dissociation of adsorbed HCOOH into CHOH* and O* on Ru(101̄5) bearing 1.2 2,4-dimethylpentadienyl per nm², 1.69 nm² cell, dmpd: 2,4-dimethylpentadienyl by RPBE//rev-vdW-DF2 (remark: not checked against measurements) → reaction energy E_rxn, non-interacting separate adsorbates -0.71 eV
the reaction W(CH3)2(CH)* → W(CH3)(CH)* + CH3* on W(110) by rev-vdW-DF2 (remark: this method puts whole depositions too far uphill) → reaction energy E_rxn, non-interacting separate adsorbates -0.35 eV
bare ZnS(110) (zinc-blende phase), etch step *SH + *SH → *S + H2S(g) (H2S forming from SH and a neighbouring SH; once the site has reacted with 2 HBr), 1.22 nm² surface cell by ωB97M-V//r2SCAN+rVV10 (remark: not checked against measurements; the initial surface may have a lower form) → reaction energy to the separated products 0.98 eV, reaction energy to the adsorbed products, before desorption 0.07 eV
reaction Al(N(CH3)2)2* → Al(N(CH3)2)* + N(CH3)2* on Al/Cu-terminated θ-CuAl2(101) by rev-vdW-DF2 (remark: this method puts whole depositions too far uphill) → reaction energy E_rxn, non-interacting separate adsorbates -0.12 eV
SiH₂Cl₂* → SiHCl₂* + H* on the Si-terminated CoSi₂(111) surface with 1.3 iPr-amd/nm² preadsorbed, 1.49 nm² cell, iPr-amd: N,N'-diisopropylacetamidinate by rev-vdW-DF2 (remark: not checked against measurements) → reaction energy E_rxn, non-interacting separate adsorbates -1.13 eV
splitting of surface-bound HF into adsorbed fluorine and hydrogen atoms on Al/Ru-terminated RuAl(110) by RPBE//rev-vdW-DF2 (remark: not checked against measurements) → reaction energy E_rxn, non-interacting separate adsorbates -0.98 eV
the reaction RhCl2* → RhCl* + Cl* on Al/Rh-terminated RhAl(110) precovered with 6.9 Al(CH3) per nm², 1.01 nm² cell by RPBE//rev-vdW-DF2 (remark: this method puts whole depositions too far uphill; an adsorbed state may be short-lived; only a state on top of the layer, and a chemisorbed one may have been missed; the layer rearranges into a higher form than its reference, and a lower one may exist) → reaction energy E_rxn, non-interacting separate adsorbates -3.84 eV
SiO₂(101) surface (α-cristobalite) bearing 4.9 OH/nm² as single silanols, reaction O-V(NMe2)3* → O-VH(NMe2)2* + MeN=CH2 (β-hydride elimination; following O-H* + V(NMe2)4 → O-V(NMe2)3* + HNMe2; the grafted V is bonded to one O of the surface), 1.63 nm² surface cell by HSE06-D3(BJ)//r2SCAN+rVV10 (remark: not checked against measurements; the initial surface has a lower form; the reference surface isn't in its lowest form) → reaction energy to the separated products 2.18 eV, reaction energy to the separated products at the best site found 2.08 eV, reaction energy to the adsorbed products, before desorption 1.40 eV